bare W(110), bis(acetylacetonato)dioxomolybdenum adsorbed on a full inhibitor layer of (dimethylamino)trimethylsilane (bound by SiMe3(NMe2) → SiC5H14N* + ½ H2; 2.0 per nm²), 1.48 nm² cell
functional: r²SCAN+rVV10
remark: the inhibitors move aside, over an unknown barrier
shortest distance from the molecule's O to the surface's W: 1.85 angstrom
z(Mo, precursor) − z(top heavy atom, undisturbed layer): -1.4 angstrom
net charge of the adsorbed molecule by Bader charge analysis: -1.99 e